DFT results

Y2Au6Cd (space group I4/mmm) | DFT-r2SCAN | rms group velocity of electrons at the Fermi energy 8.20 10⁵ m/s | plasma frequency along the a axis 5.32 eV | plasma frequency ω_p along b 5.32 eV | ω_p (E ∥ c) 5.03 eV